Simulation summary

A surface O atom (bonded to 3 W, and to Hf of the adsorbate; 0.1 Å above the adsorbate-free surface's top heavy atom; one of 2 alike) beside the adsorbed product of the step Hf(NMe2)4 → Hf(NMe2)3* + NMe2* on (110) surface of tungsten with a 2×1 superstructure of oxygen in threefold hollows at half-monolayer coverage (coverage = 0.88/nm2) was studied in r2SCAN+rVV10 (remark: the product may have lower forms), where its shortest O–W bond equals 2.05 angstrom, its maximum bond distance r_max(O–W) equals 2.21 angstrom and its bond length between surface O and adsorbate Hf equals 2.22 angstrom.